Computed values

Task: estimate the r2SCAN+rVV10 result for a S substitutional on Si in hexagonal chromium disilicide (site fraction 1/18) (remark: doubtful: it includes the strain energy of another functional's geometry).
Answer: energy of substitution 2.67 eV

Task: estimate the HSE06 result for the (112̄0) facet of trigonal ordered Cs₁.₅Rb₁.₅Bi [P3m1] (9.7 Å thick) (remark: doubtful: it includes the strain energy of another functional's geometry).
Answer: γ_surf 0.20 J/m2

Q: What does optB88-vdW give for a Cd substitutional on Ta (site 1 of 2) in 4Hc-tantalum diselenide (site fraction 1/12) (remark: doubtful: it includes the strain energy of another functional's geometry)?
A: The energy of substitution is 2.90 eV.

Q: What does HSE06 give for a Na substitutional on Ca (site 1 of 2) in tetragonal Ca₈AuBi₅ [I4̄] (Na doping level: 6.25%)?
A: The computed largest gap near E_F is 0.731 eV and the computed occupied-unoccupied gap is 0.000 eV.

Q: What does r2SCAN+rVV10 give for the (100) facet of monoclinic ordered CdS₀.₄Se₀.₆ [C2] (14.2 Å thick)?
A: The γ_surf is 0.85 J/m2.

Q: What does EV93 give for the (001) facet of anticotunnite lithium oxide (8.7 Å thick)?
A: The IP is 3.37 eV.

Task: estimate the PBEsol+D3(BJ) result for the (010) surface of BaAu2SnS4 [I222] (11.5 Å film).
Answer: computed band-gap energy 1.60 eV

Q: What does PBEsol give for a neutral vacant Sc site in cubic ScPt₇ [Fm3̄m] (platinum-rich, 32 atoms/cell)?
A: The formation energy E_f is -0.01 eV.

Q: What does MACE-MPA-0 (machine-learned potential) give for tetragonal Cr₃Pd₂ [I4/mmm] (remark: doubtful: it relaxed to a cell whose proportions differ from the given one's by over 8%)?
A: The lowest optical phonon frequency at Γ (imaginary shown as negative) is 90.01 cm-1.

Q: What does PBEsol give for a neutral vacant Sb site (4-fold site) in tetragonal Sr₂Ir₄SnSb₃ [P4̄m2] (30-atom cell, μ_i = μ_i(pure element))?
A: The formation energy E_f is 2.87 eV.

Q: What does MACE-MPA-0 (machine-learned potential) give for Hf3Rh4Ni [P4/mmm]?
A: The average volume per atom is 16.1 Å³/atom.

Q: What does MACE-MPA-0 (machine-learned potential) give for a Ni substitutional on Cu in monoclinic La₃Cu₂Zn₇ [C2/m] (site fraction 1/6)?
A: The energy of substitution is -0.12 eV.

Q: What does vdW-DF-cx give for a neutral vacant Ir site (4-fold site) in hexagonal ScIr₆Si₄ [P6̄m2] (supercell of 33 atoms)?
A: The average DOS within approximately ±0.4 eV of the Fermi level is 0.349 states/eV per atom.

Q: What does r²SCAN give for neutral N at an interstitial site in orthorhombic Ti₅GeSi₂ [Fmmm] (supercell of 32 atoms)?
A: The displacement d_max of the most displaced host atom is 0.136 Å.

Q: What does PET-OMAD-S (machine-learned potential) give for Bi substituting for As (site 2 of 3) in Ga8PAs5Sb2 [Pmm2] (1 in 10)?
A: The energy of substitution is 1.04 eV.

Task: estimate the PET-OMat-S+D3(BJ) (machine-learned potential) result for a Cd substitutional on In in tetragonal ordered YSc₁.₅In₀.₅N₃ [P4mm] (site fraction 1/4).
Answer: energy of substitution 0.97 eV